Simulation summary

amorphous gallium zinc oxide with an atomic Ga:Zn ratio of 1:1, Zn atom (neighbours O at 1.87, 1.92 and 1.97 Å; nearest metal Ga at 2.90 Å; 2.08 Å from the defect) at an O vacancy (charge +1; the missing O was bonded to 1 Ga and 2 Zn; nearest metals Ga at 1.8 Å, Zn at 2.1 Å, Zn at 2.2 Å, Ga at 2.9 Å and Ga at 3.3 Å) by r2SCAN (remark: a learned potential made the glass; this form is never the stable one in HSE06) → net s spin on the atom (in its PAW sphere) 0.039 electrons, net p spin on the atom (in its PAW sphere) 0.043 electrons, net d spin on the atom (in its PAW sphere) 0.008 electrons